SiF3I adsorbed on Si-terminated C54-TiSi2(111) / r2SCAN+rVV10//rev-vdW-DF2 (remark: the same calculation in rev-vdW-DF2 missed its lab check on binding energies) / ΔG_ads (harmonic approximation, 200 °C, 10 Pa) 0.88 eV / ΔG_ads (harmonic approximation, 300 °C, 10 Pa) 1.12 eV / ΔG_ads (harmonic approximation, 400 °C, 10 Pa) 1.36 eV
CH₂NH/Mo(110) adsorption system / r2SCAN+rVV10//rev-vdW-DF2 (remark: the same calculation in rev-vdW-DF2 missed its lab check on binding energies) / ΔG_ads (harmonic approximation, 200 °C, 10 Pa) -1.63 eV / ΔG_ads (harmonic approximation, 300 °C, 10 Pa) -1.36 eV / ΔG_ads (harmonic approximation, 400 °C, 10 Pa) -1.10 eV
MoO2Br adsorbed on Si-terminated tetragonal MoSi2(112) / RPBE//rev-vdW-DF2 (remark: the same calculation in rev-vdW-DF2 missed its lab check on binding energies; the surface itself rearranges) / ΔG_ads (harmonic approximation, 200 °C, 10 Pa) -2.10 eV / ΔG_ads (harmonic approximation, 300 °C, 10 Pa) -1.80 eV / ΔG_ads (harmonic approximation, 400 °C, 10 Pa) -1.50 eV
CH₃CH(CH₃)CHC(CH₃)CH₃/Ru(101̄1) adsorption system / rev-vdW-DF2 (remark: this method missed its lab check on binding energies) / ΔG_ads (harmonic approximation, 200 °C, 10 Pa) -0.12 eV / ΔG_ads (harmonic approximation, 300 °C, 10 Pa) 0.18 eV / ΔG_ads (harmonic approximation, 400 °C, 10 Pa) 0.48 eV